Simulation summary

We ran DD-PBE0 on HSE06 geometries on a defect pair of silicon replacing hafnium and a hydrogen interstitial in baddeleyite-type HfO2 (charge 0, spin 1/2, about C1 symmetry, nucleus: Hf with 7 O at 2.04 to 2.24 Å, 3.37 Å from the atom with the most spin) (remark: this charge is never the stable one) and found that its Voronoi spin population of the atom is 0.006 electrons. We ran transition-state theory on rev-vdW-DF2//r2SCAN+rVV10 on the reaction GeH4(g) → GeH3* + H* (dissociative adsorption; GeH3 goes to the Ga atom and H to the Si atom) at the two atoms of one dimer (bare Si and bare Ga) on 2×1-reconstructed clean Si(001) (surface cell area 2.36 nm²) (remark: r2SCAN+rVV10 missed its lab check on barriers) and found that its base-10 logarithm of the rate constant (s⁻¹) at 800 °C, with the adsorbed state as the initial state is 11.1. We ran HSE06 on r2SCAN geometries on an In atom (bonded to 6 O; to 5 O without the defect; 3.55 Å from the defect) at an O vacancy (charge +2; the missing O was bonded to 2 In and 1 Zn; nearest metals In at 2.2 Å, Ga at 2.4 Å, Zn at 2.7 Å, Ga at 3.0 Å and In at 3.0 Å) in InGaZnO4 in the amorphous phase (remark: such values missed their lab check, which had only other elements; a learned potential made the glass) and found that its QCC C_Q for In-115 is -162 MHz. When the band of the rock of CH3 bonded to N (the 2nd highest in wavenumber of 3 such; one mode per cell) at the reacting site after the step Ge-H* + SiMe3(NMe2) → Ge-NMe2* + SiHMe3 on H-passivated Ge(100)-2×1 surface made up of H–Ge–Ge–H dimers (1.3 nm² supercell) is calculated with rev-vdW-DF2 (remark: the product may have lower forms), the harmonic vibrational wavenumber ν̃ is 1111 cm-1. We ran RPBE//rev-vdW-DF2 on Mo(NH)F3* → Mo(NH)F2* + F* on the Mo/N-terminated β-Mo2N(001) surface and found that its E_TS − E_IS, with the adsorbed reactant as initial state is 0.83 eV. When the intermediate in the aqueous oxidation of the Si-Ge bond of SiH2(OH)-Ge(SiH3)3 (a cluster model of SiGe) by HO2⁻ (3 further explicit waters, etchant at 1 mol/L, multistep oxidation; at this point: adduct) is calculated with ωB97M-V/SMD//B3LYP-D4, the WBI(Si–Ge_leaving) is 0.56, the IAO net charge q(Si) of the central atom is 1.15 e and the partial charge on the leaving germanium from intrinsic atomic orbital analysis is -0.45 e. When an argon interstitial in ferroelectric orthorhombic ZrO2 is calculated with DFT-HSE06 (remark: the carriers may be the host's own; a lower state may be missing; the host's gap may be too narrow; the guest may have taken a host atom's site; this method missed its lab check), the (0/2+) level relative to the valence band maximum is 1.77 eV and the (0/2+) level's depth below the conduction band minimum is 3.76 eV. When phosphorus replacing boron in cubic BAs (charge state +2) is calculated with DFT-PBEsol (remark: from a small supercell, whose images affect the defect strongly), the diagonal element of the isotropic on-site force-constant matrix of P is 16.8 eV/Å². When wurtzite Al0.67Sc0.33N alloyed with B at 8.33% of the cation sites (film orientation (0001), 0% biaxial strain, single quasi-random Al28Sc16B4N48 supercell, lowest unconstrained path located for switching 48 formula units) is calculated with DFT-r2SCAN (remark: not checked against measurements), the energy barrier for polarization reversal is 49.8 meV per formula unit. When MoCl5 adsorbed on a full inhibitor layer of pinacolborane (bound by HBpin + H* → BC6H12O2* + H2; 2.8 per nm²), less one molecule per cell, on amorphous SiO2 with 4.1 OH per nm² (1.45 nm² cell) is calculated with transition-state theory on r2SCAN+rVV10 (remark: not checked against measurements; one patch of a glass that a learned potential made; the slab has a lower form; with estimated vibrations), the activation energy for molecular desorption from the Arrhenius equation at 400 °C is 0.60 eV, the log10(ν_des / s⁻¹) for desorption of the intact molecule at 400 °C is 16.5, the 250 °C rate constant for desorption as the intact molecule, as log10(k/s⁻¹) is 10.7, the 400 °C rate constant for desorption as the intact molecule, as log10(k/s⁻¹) is 12.1 and the 550 °C rate constant for desorption as the intact molecule, as log10(k/s⁻¹) is 12.9. When tetragonal BaTiO3 with Sn replacing Ti at the 180° domain wall on (100) (pseudomorphic to SrTiO3, q = 0, defect coordinates (0.5, 0.5, 0.5) referred to the non-polar parent structure, defect coverage of one per 65 Å² of wall, planar wall displacement) is calculated with r2SCAN+rVV10 (remark: not checked against measurements), the activation energy for motion of an equal area of pristine domain wall is 0.296 eV. We ran rev-vdW-DF2 on MoOCl adsorbed on Si-terminated tetragonal MoSi2(112) and found that its minimum adsorbate–surface Mo–Si distance is 2.51 Å, its shortest molybdenum-molybdenum bond from adsorbate to surface is 3.20 Å, its minimum adsorbate–surface O–Si distance is 1.67 Å, its Mo-Cl bond length of the adsorbed species is 2.31 Å and its Mo-O bond length of the adsorbed species is 1.96 Å.